[RPBE//rev-vdW-DF2] Ir(CH2CHCH2)(CH2CHCH)(ads) → Ir(CH2CHCH2)(ads) + CH2CHCH(ads) on IrSi(011) with Si termination, axes b < a < c (remark: the barrier may be too low, as DFT didn't follow the whole path): E_TS − E_IS, with the adsorbed reactant as initial state = 0.28 eV
[ωB97X-D3(BJ)] gaseous MoBr2(CO)2⁻, doublet, anion of: dibromodicarbonylmolybdenum: ZPE = 0.483 eV, lowest harmonic vibrational frequency = 52 1/cm, highest ν_harm = 2006 1/cm
[HSE06 on r²SCAN geometries] amorphous multicomponent oxide with In, Ga and Zn cations in a mole ratio of 1:1:2, In atom (bonded to 5 O; 3.14 Å from the defect) at an O vacancy holding one H (charge +1; as H on metal; the missing O was bonded to 2 In and 2 Zn; nearest metals Zn at 1.8 Å, In at 2.1 Å, In at 2.3 Å, Zn at 2.5 Å and In at 3.1 Å) (remark: such values missed their lab check, which had only other elements; a learned potential made the glass): C_Q(¹¹⁵In) = -199 MHz
[ωB97M-V//ωB97X-D3(BJ)] gaseous Cr(CO)6, name: hexacarbonylchromium: C(2p) character of the attached electron's orbital at the anion's equilibrium geometry = 48 %, O(2p) character of the attached electron's orbital at the anion's equilibrium geometry = 25 %, Cr(3d) character of the attached electron's orbital at the anion's equilibrium geometry = 15 %, C(2s) character of the attached electron's orbital at the anion's equilibrium geometry = 6 %, portion of the geometry-optimised anion's extra-electron orbital falling outside the shells occupied in the free atoms = 6 %, r_rms (added-electron orbital, anion at its optimized geometry) = 2.1 angstrom
[r²SCAN+rVV10//rev-vdW-DF2] CF4 adsorbed on the Ir(211) surface (remark: the same calculation in rev-vdW-DF2 missed its lab check on binding energies): free energy of adsorption with harmonic vibrational contributions at 200 °C and 10 Pa = 0.77 eV, free energy of adsorption with harmonic vibrational contributions at 300 °C and 10 Pa = 0.97 eV, free energy of adsorption with harmonic vibrational contributions at 400 °C and 10 Pa = 1.17 eV
[PBE0-D3(BJ)//ωB97X-D3(BJ)] gaseous ZnEt2(OMe2), name: (dimethyl ether)diethylzinc (remark: not checked against measurements; more diffuse functions might bind the anion more; the ion is at best metastable; a dipole-bound anion wouldn't show in this basis): adiabatic electron affinity (anion is a weakly bound complex of fragments) = -0.42 eV
[HSE06 hybrid DFT] substitutional nitrogen impurity (N_O) in an amorphous oxide of In and Ga in the atomic ratio 1:2, at an O site originally bonded to Ga at 1.88 Å, Ga at 1.94 Å, Ga at 2.03 Å, Ga at 2.07 Å (remark: a learned potential made the glass; not checked against measurements, and a related check on crystals missed; the RPA puts such levels lower in energy; one site in one model): charge-state transition level (+/−) under the CBM = 1.05 eV
[rev-vdW-DF2] the reaction CH3CH2CH2* → CH3CH2CH* + H* on Al-terminated θ-CuAl2(001) (remark: this method missed its lab check): E_TS − E_IS, with the adsorbed reactant as initial state = 1.46 eV
[r²SCAN+rVV10] BuOH adsorbed on bare Mo(110), coverage 0.89 per nm², intact: net charge of the adsorbed species by Bader partitioning = -0.07 e, work function change upon adsorption = -1.04 eV
[LAK on r²SCAN geometries] amorphous InGaZnO4, O atom (bonded to 2 Ga and 2 Zn; 2.75 Å from the defect) at interstitial H (charge +1; as a hydroxyl; nearest metals Zn at 2.3 Å, Zn at 2.3 Å, Zn at 2.5 Å, In at 2.6 Å and Ga at 2.9 Å) (remark: such values missed their lab check; a learned potential made the glass): oxygen-17 quadrupolar coupling C_Q = 2.74 MHz
[rev-vdW-DF2//r²SCAN+rVV10] TiN(100) (clean surface), MoOF4 adsorbed on a full inhibitor layer of aniline (bound by aniline → C6H6N* + ½ H2; 4.5 per nm²), 1.78 nm² cell (remark: not checked against measurements; the adsorbed precursor is ionized, so this holds only at about one per cell): energy of molecular adsorption, with negative values meaning bound = -0.72 eV
[rev-vdW-DF2] CH3CH2CH2CH adsorbed on the Ru(10-11) surface (remark: some starts fell apart, so it may be short-lived): shortest interfacial C–Ru bond, adsorbate C to surface Ru = 2.06 angstrom, shortest interfacial H–Ru bond, adsorbate H to surface Ru = 1.77 angstrom, C–H bond length in the adsorbate = 1.24 angstrom, max. C-C bond length (adsorbate) = 1.54 angstrom
[PBEsol on HSE06 geometries] HfO2/SiO2/(001) Si heterostructure, Si dangling bond (backed by three Si) (charge -1; 0.2 Å into the Si from the Si/SiO2 interface at the channel's upper face; nearest its centre are Si at 0.0 Å, Si at 2.4 Å and Si at 2.4 Å) in a stack (remark: atoms' shifts narrowly missed their lab check; one small model of the interface): initial-state Si 2p XPS shift produced by the defect at a single atomic site 0.0 Å from its center = -0.99 eV, defect-induced initial-state Si 2p binding-energy shift for one atom 2.4 Å from the defect center (lower-valued of 2 site types at that distance) = -0.54 eV, mean initial-state Si 2p core-electron binding energy shift (ΔCEBE) induced by the defect on 2 atoms lying 2.4 Å from its centre, the higher in value of 2 classes at that radius = -0.43 eV, initial-state O 1s XPS shift produced by the defect at a single atomic site 3.4 Å from its center = -0.45 eV, initial-state Si 2p XPS shift produced by the defect at a single atomic site 3.7 Å from its center = -0.37 eV, initial-state Si 2p XPS shift produced by the defect at a single atomic site 3.8 Å from its center = -0.37 eV
[transition-state theory on rev-vdW-DF2//r²SCAN+rVV10] amorphous SiO2 with 4.1 OH per nm², reaction O-H* + HfI4 → O-HfI3* + HI at a full inhibitor layer of (dimethylamino)trimethylsilane (bound by SiMe3(NMe2) + H* → SiC3H9* + C2H7N; 2.8 per nm²), less one molecule per cell,, 1.45 nm² cell, gas at 10 Pa (remark: not checked against measurements; one patch of a glass that a learned potential made; the slab has a lower form; with estimated vibrations): log10 of the net rate per site in s⁻¹ at 150 °C, ignoring competing reactions = -2.2, log10 of the net rate per site in s⁻¹ at 250 °C, ignoring competing reactions = -2.1, log10 of the net rate per site in s⁻¹ at 350 °C, ignoring competing reactions = -1.9
[r2SCAN meta-GGA] GaN (P63mc) with Ge on 2.08% of the Ga sites (9.2×10²⁰ cm⁻³), periodic array of neutral dopants, at the undoped r2SCAN lattice, no spin-orbit coupling (remark: not checked against measurements): number of free electrons per dopant atom = 1
[TASK on r²SCAN geometries] crystalline SiGe (F-43m) containing 6.25 Tl_Ge impurities per hundred Ge sites (1.5×10²¹ cm⁻³), ordered alloy, periodic array of neutral dopants, at the undoped r2SCAN lattice, no spin-orbit coupling (remark: not checked against measurements): Fermi level depth below the valence band maximum (undoped host, rigid-band approximation, same hole concentration) = 0.501 eV, g(E_F) of the undoped host in the rigid-band model at equal hole concentration = 5e+21 per eV per cm³
[r²SCAN on r²SCAN+rVV10 geometries] hydrogenated amorphous silicon carbonitride (SiCN:H) with 39% H (modelled as Si36N22C28H54), reaction Si-C + CH3OH → Si-OCH3 + H-C of one molecule with one Si-C bond, at one 1.89 Å bond picked as typical, with the attacked Si bonded to 3 N and 1 C, and the leaving C to 2 H and 2 Si at angles of 107°, 110° and 115° to the bond (remark: the same calculation in r2SCAN+rVV10 missed its lab check on reaction energies; the glass is a bond-switching model): reaction energy relative to the gas-phase molecule and the pristine glass (negative = exothermic) = 0.65 eV
[HSE06 on r²SCAN+rVV10 geometries] GaN (wurtzite), Sc content 25% of cation sites, (0001) film at +3% biaxial strain, one quasi-random Ga36Sc12N48 cell (remark: this method missed its lab check): calculated band-gap energy (counting any defect levels) = 3.16 eV
[rev-vdW-DF2//r²SCAN+rVV10] a-Al2O3 slab with 7.2 surface OH per nm², reaction Ru(tmm)(CO)3 → Ru(tmm)(CO)2* + CO (Ru(tmm)(CO)3 = tricarbonyl(trimethylenemethane)ruthenium) at a full inhibitor layer of bis(dimethylamino)dimethylsilane (bound by SiMe2(NMe2)2 + H* → SiC4H12N* + C2H7N; 1.8 per nm²), less one molecule per cell,, 1.11 nm² cell (remark: not checked against measurements; one patch of a glass that a learned potential made; the slab has a lower form): reaction energy from the separated reactants to the adsorbed products = 0.21 eV, reaction energy including product desorption, relative to the separated reactants = 0.55 eV
[r²SCAN+rVV10] Ga(acac)3 adsorbed on bare Cu(111), coverage 0.67 per nm², intact (remark: this method missed its lab check): adsorption energy E_ads (negative = exothermic) = -1.25 eV
[r2SCAN meta-GGA] bixbyite In2O3 (Ia-3), Zn on In's site next to a vacancy of O, charge +1, on the In site with 6 O at 2.13 to 2.23 Å (remark: such values missed their lab check): initial-state chemical shift of the oxygen 1s binding energy for one atom 2.0 Å from the centre of the defect, referenced to the perfect lattice = 0.58 eV, initial-state chemical shift of the oxygen 1s binding energy for one atom 2.1 Å from the centre of the defect, referenced to the perfect lattice = 0.24 eV, initial-state chemical shift of the oxygen 1s binding energy for one atom 2.5 Å from the centre of the defect, referenced to the perfect lattice = 0.03 eV, initial-state chemical shift of the oxygen 1s binding energy for one atom 2.7 Å from the centre of the defect, referenced to the perfect lattice = -0.04 eV, initial-state chemical shift of the oxygen 1s binding energy for one atom 3.2 Å from the centre of the defect, referenced to the perfect lattice = 0.04 eV, initial-state chemical shift of the oxygen 1s binding energy for one atom 3.4 Å from the centre of the defect, referenced to the perfect lattice = 0.83 eV
[transition-state theory on ωB97M-V//r²SCAN+rVV10] hydroxylated (-111) surface of monoclinic ZrO2, with 4.5 bridging OH groups per nm², reaction O-H* + HfCl4 → O-HfCl3* + HCl at a full inhibitor layer of bis(dimethylamino)dimethylsilane (bound by SiMe2(NMe2)2 + H* → SiC4H12N* + C2H7N; 2.3 per nm²), less one molecule per cell,, 1.33 nm² cell, gas at 10 Pa (remark: not checked against measurements; with estimated vibrations): Arrhenius activation energy E_a with the adsorbed state as initial state, T = 250 °C = 1.28 eV, log10 k_fwd (k_fwd in s⁻¹, adsorbed reactant) at 250 °C = 0.7, log10 of the rate constant of the reverse reaction in s⁻¹ at 250 °C = 7.8, Arrhenius activation energy for desorption of the gaseous product at 250 °C = 0.26 eV, log10(k_des/s⁻¹) of the gaseous product at 250 °C = 12.7, log10 of the reaction probability at 250 °C = 0.0
[PBEsol ΔSCF on r²SCAN+rVV10 geometries] fluorinated wurtzite ZnO(10-10), with 11.9 F per nm², surface F atom (bonded to 2 Zn; level with the surface's top heavy atom; one of 4 alike) (remark: its lab check passed, but had no case like this; the surface is metastable, as it has a lower form): binding energy E_b of the fluorine 1s level with respect to the vacuum level on a scale anchored to one measured peak = 690.63 eV
[HSE06 hybrid DFT] a Si dangling bond (backed by three C) near the interface of Al2O3 on 4H-SiC(0001), 0.8 Å into the 4H-SiC from interface 1, the Si face, (0001), of 4H-SiC against Al2O3, total charge +1, reaction: Si-H + H on an anion → bare Si + H2 (remark: one path at one site in one model; this method missed its lab check): E_a (forward) = 1.66 eV, reverse barrier = 0.05 eV, ΔE_rxn = 1.61 eV